Calculated properties

trigonal W2Sn5S13 (P312) by HSE06+D3 => net spin moment 0.00 μB/atom